Calculated properties

* Al-site Ni at a CsCl-type NiAl asymmetrical GB (Σ75, (3 $\bar{4}$ 0)/(2 $\bar{1}$1 10), 52.2°), lowest arrangement found, 1.63 antisite atoms per nm²: PBEsol (remark: not checked against measurements; may depend on the cell's size) total segregation energy divided by the number of antisite atoms (from substitutional sites in bulk NiAl, negative if bound) -0.81 eV
* initially unpassivated molybdenum (100) surface with fluorine adsorbed to an areal density of 7.6 atoms/nm², 0.79 nm² cell: r²SCAN+rVV10 (remark: from a provisional projection; r2SCAN+rVV10's magnetism here may be an artefact) pre-modification mean ICOHP of the Mo-Mo back bonds that survive, at surface Mo that becomes bonded to 1 added F -2.18 eV, ICOHP_avg,after of retained Mo–Mo back bonds for surface Mo coordinated by 1 added F -1.91 eV
* gas-phase dissociative ionization e⁻ + VMe2 → VMe⁺ + CH3 + 2 e⁻: ωB97M-V//ωB97X-D3(BJ) (remark: not checked against measurements; a structure keeps a stray imaginary mode) 0 K thermochemical limit for the reaction 9.14 eV
* CuCl$_{2}$ (bulk) (space group C2/m), etch reaction CuCl2(s) + 2 CO(g) → CuCl2(CO)2(g): rev-vdW-DF2//r²SCAN+rVV10 (remark: only r2SCAN+rVV10 has a lab check's verdict) overall reaction energy, normalized per atom removed 0.55 eV